Calculations on LuNiPb in F-43m, cubic with DFT-r2SCAN yield a net magnetic moment of 0.00 μB/atom. Calculations on BaB4O7 in Ama2, orthorhombic with DFT-r2SCAN yield a formation energy of -2.72 eV/atom.